Calculated properties

Calculations on PtPd$_{3}$Ni$_{4}$ [I4/mmm] with EAM (force field) yield an elastic constant C$_{44}$ of 84.62 GPa, a ν (Hill average) of 0.358, an aggregate compressional wave velocity V$_{P}$ of 4.473 km/s, a S-wave velocity of the polycrystalline material of 2.101 km/s and a Θ$_{D}$ (elastic) of 300.1 K.